Simulation summary

Within HSE06 on r²SCAN geometries, an O atom (bonded to 2 Ga and 1 Zn at 1.84 to 2.01 Å) in amorphous ternary oxide containing gallium and zinc in a mole ratio of 5 to 1 (sample 2, generated by quenching, no defect introduced) (remark: such values missed their lab check; a learned potential made the glass) is found to have a ¹⁷O quadrupole coupling constant (C_Q) of 5.84 MHz.
The Zr-C pair (Zr_Si–C_O) in low quartz (silicon dioxide) (charge +2, atom: O with 1 C at 1.27 Å and 1 Si at 1.73 Å, 1.3 Å from the defect) was studied in DFT (r2SCAN), where its O Bader charge q (ground state) equals -1.29 e and its change in O Bader charge relative to the perfect crystal equals 0.33 e.
Within HISS, oxygen vacancy in amorphous In–Ga–Zn–O (In:Ga:Zn = 2:1:2) (E_F = E_CBM, μ = ½E(O2)) (remark: a learned potential made the glass; not checked against measurements) is found to have a sample-to-sample standard deviation of the sum of the lowest formation energy and the long-range migration barrier, charge state +2 of 0.13 eV.
the reaction Ru(dmpd)* + O* → Ru* + CH3C(CH2)CHC(CH2)(CH3)O* on Ru(10-15) (dmpd: 2,4-dimethylpentadienyl) was studied in r²SCAN+rVV10//rev-vdW-DF2 (remark: this method puts whole depositions too far uphill), where its reaction energy at infinite separation of the adsorbed species equals 1.68 eV.